With r²SCAN, we obtain for Ba7Sr8PbO32 (P1) a ρ of 5.24 g/cm^3, an energy above the lowest-energy combination of other phases of 58 meV atom⁻¹ and a cohesive energy of 4.52 eV atom⁻¹. Calculations on La2H3P3O9 (Pnma) with r²SCAN yield a ρ of 4.00 g/cm^3, an energy above the lowest-energy combination of other phases of 38 meV atom⁻¹ and a cohesive energy of 5.46 eV atom⁻¹.